Calculated properties

| compound | symmetry | case | theory | result |
|---|---|---|---|---|
| rhombohedral TaW₃ | R-3m, rhombohedral | (0001) surface plane, 5.6 Å thick film | GGA-PBE | average nearest-neighbour interatomic distance 2.585 Å; extent of the slab's atomic coordinates along the surface normal 4.330 Å; minimum interatomic distance 2.517 Å |
| orthorhombic C₃NbTa₂ | Immm, orthorhombic | (010) surface plane, 6.7 Å thick film | GGA-PBE | average nearest-neighbour interatomic distance 2.164 Å; extent of the slab's atomic coordinates along the surface normal 4.678 Å; minimum interatomic distance 2.086 Å |
| PtNiGeSi | Pmn21 | (100) surface, 3.6 Å film | GGA-PBEsol | average nearest-neighbour interatomic distance 2.359 Å; extent of the slab's atomic coordinates along the surface normal 2.954 Å; minimum interatomic distance 2.317 Å |
| orthorhombic platinum digermanide | Pnnm, orthorhombic | (010) surface plane, 15.7 Å thick film | GGA-PBE | average nearest-neighbour interatomic distance 2.513 Å; extent of the slab's atomic coordinates along the surface normal 13.97 Å; minimum interatomic distance 2.472 Å |
| InS | P63/mmc | sheet, 2 layers | r²SCAN+D3(BJ) | average nearest-neighbour interatomic distance 2.521 Å; separation of the outermost nuclei along the surface normal 13.33 Å; mean interlayer distance 8.191 Å |
| tetragonal tungsten digermanide | I4/mmm, tetragonal | (001) surface plane, 12.3 Å thick film | GGA-PBEsol | average nearest-neighbour interatomic distance 2.676 Å; extent of the slab's atomic coordinates along the surface normal 10.95 Å; minimum interatomic distance 2.662 Å |
| Th2S3-type Ti2O3 | Pnma | (001) surface, 8.2 Å film | GGA-PBE | average nearest-neighbour interatomic distance 1.956 Å; extent of the slab's atomic coordinates along the surface normal 7.386 Å; minimum interatomic distance 1.846 Å |
| PdPtAsI | R3m | sheet, 2 layers | PBE+D3(BJ) | average nearest-neighbour interatomic distance 2.557 Å; separation of the outermost nuclei along the surface normal 9.787 Å; mean interlayer distance 6.157 Å |
| HgNa₂O₂ | - | (110) thin film, thickness ~7 Å, Cu replacing the outermost Hg atoms | GGA-PBE | average nearest-neighbour interatomic distance 2.075 Å; separation of the outermost nuclei along the surface normal 4.872 Å; substituent–host nearest-neighbor distance in the film 1.770 Å |
| fcc cobalt | - | (001) surface plane, 8.7 Å thick film | GGA-PBEsol | average nearest-neighbour interatomic distance 2.426 Å; extent of the slab's atomic coordinates along the surface normal 6.867 Å; minimum interatomic distance 2.418 Å |
| ZnCl2 | Pna21 | (100) surface, 12.8 Å film | GGA-PBEsol | average nearest-neighbour interatomic distance 2.210 Å; extent of the slab's atomic coordinates along the surface normal 10.92 Å; minimum interatomic distance 2.133 Å |
| rhombohedral AlBN₂ | R3m, rhombohedral | (11-20) surface plane, 5.7 Å thick film | GGA-PBEsol | average nearest-neighbour interatomic distance 1.548 Å; extent of the slab's atomic coordinates along the surface normal 4.715 Å; minimum interatomic distance 1.447 Å |
| orthorhombic GeIrNiSi | Pmn2₁, orthorhombic | (100) surface plane, 3.5 Å thick film | GGA-PBE | average nearest-neighbour interatomic distance 2.321 Å; extent of the slab's atomic coordinates along the surface normal 2.948 Å; minimum interatomic distance 2.265 Å |
| rhombohedral AlAsBiGa | R3m, rhombohedral | (11-20) surface plane, 6.5 Å thick film | GGA-PBE | average nearest-neighbour interatomic distance 2.560 Å; extent of the slab's atomic coordinates along the surface normal 5.138 Å; minimum interatomic distance 2.460 Å |
| β-NNbO | - | (001) surface plane, 5.1 Å thick film | GGA-PBE | average nearest-neighbour interatomic distance 1.891 Å; extent of the slab's atomic coordinates along the surface normal 4.500 Å; minimum interatomic distance 1.863 Å |
| rhombohedral CdPbTe₂ | R-3m, rhombohedral | (11-20) surface plane, 9.0 Å thick film | GGA-PBE | average nearest-neighbour interatomic distance 2.875 Å; extent of the slab's atomic coordinates along the surface normal 7.691 Å; minimum interatomic distance 2.793 Å |
| trigonal C₂Na₂Pt | P-3m1, trigonal | (11-20) surface plane, 9.1 Å thick film | r²SCAN | average nearest-neighbour interatomic distance 1.900 Å; extent of the slab's atomic coordinates along the surface normal 6.516 Å; minimum interatomic distance 1.268 Å |
| W5Mo2 | C2/m | (110) surface, 12.9 Å film | GGA-PBEsol | average nearest-neighbour interatomic distance 2.641 Å; extent of the slab's atomic coordinates along the surface normal 11.94 Å; minimum interatomic distance 2.507 Å |
| orthorhombic PdSn₄ | Ccce, orthorhombic | (001) surface plane, 6.5 Å thick film | GGA-PBE | average nearest-neighbour interatomic distance 2.669 Å; extent of the slab's atomic coordinates along the surface normal 4.893 Å; minimum interatomic distance 2.659 Å |
| trigonal CGe₂Si₃ | P3m1, trigonal | (11-20) surface plane, 5.5 Å thick film | GGA-PBEsol | average nearest-neighbour interatomic distance 2.156 Å; extent of the slab's atomic coordinates along the surface normal 4.750 Å; minimum interatomic distance 1.828 Å |
| InAlSb2 | P3m1 | (11-20) surface, 6.7 Å film | GGA-PBEsol | average nearest-neighbour interatomic distance 2.702 Å; extent of the slab's atomic coordinates along the surface normal 5.120 Å; minimum interatomic distance 2.646 Å |
| A-type scandium oxide | - | (0001) surface plane, 5.5 Å thick film | GGA-PBEsol | average nearest-neighbour interatomic distance 2.110 Å; extent of the slab's atomic coordinates along the surface normal 4.056 Å; minimum interatomic distance 2.043 Å |
| rhombohedral CGeSiSn | R3m, rhombohedral | (11-20) surface plane, 5.7 Å thick film | GGA-PBE | average nearest-neighbour interatomic distance 2.067 Å; extent of the slab's atomic coordinates along the surface normal 4.765 Å; minimum interatomic distance 1.782 Å |
| tetragonal zirconia | P4₂/nmc, tetragonal | (100) surface plane, 5.4 Å thick film | GGA-PBEsol | average nearest-neighbour interatomic distance 2.060 Å; extent of the slab's atomic coordinates along the surface normal 3.812 Å; minimum interatomic distance 2.037 Å |
| 3R-niobium disulfide | - | ultrathin sheet, 2-layer | PBE+D3(BJ) | average nearest-neighbour interatomic distance 2.468 Å; separation of the outermost nuclei along the surface normal 9.075 Å; mean interlayer distance 5.936 Å |
| CoNi2 | C2/m | (100) surface, 18.0 Å film | GGA-PBEsol | average nearest-neighbour interatomic distance 2.421 Å; extent of the slab's atomic coordinates along the surface normal 15.95 Å; minimum interatomic distance 2.409 Å |
| MgCdHg3S5 | Imm2 | (100) surface, 4.1 Å film | r²SCAN | average nearest-neighbour interatomic distance 2.443 Å; extent of the slab's atomic coordinates along the surface normal 3.039 Å; minimum interatomic distance 2.378 Å |
| fcc ruthenium | - | (111) surface plane, 10.9 Å thick film | GGA-PBEsol | average nearest-neighbour interatomic distance 2.600 Å; extent of the slab's atomic coordinates along the surface normal 8.553 Å; minimum interatomic distance 2.583 Å |
| InGa2Bi3 | I-4m2 | (100) surface, 9.3 Å film | GGA-PBE | average nearest-neighbour interatomic distance 2.814 Å; extent of the slab's atomic coordinates along the surface normal 7.685 Å; minimum interatomic distance 2.766 Å |
| chalcopyrite CdSnAs2 | I-42d | (110) surface, 8.6 Å film | r²SCAN | average nearest-neighbour interatomic distance 2.603 Å; extent of the slab's atomic coordinates along the surface normal 7.359 Å; minimum interatomic distance 2.527 Å |
| monoclinic NbSe₄W | Cm, monoclinic | ultrathin sheet, 2-layer | PBE+D3(BJ) | average nearest-neighbour interatomic distance 2.548 Å; separation of the outermost nuclei along the surface normal 9.721 Å; mean interlayer distance 6.262 Å |
| orthorhombic calcium zirconium sulfide | Pnma, orthorhombic | (010) surface plane, 3.7 Å thick film | GGA-PBEsol | average nearest-neighbour interatomic distance 2.446 Å; extent of the slab's atomic coordinates along the surface normal 3.194 Å; minimum interatomic distance 2.346 Å |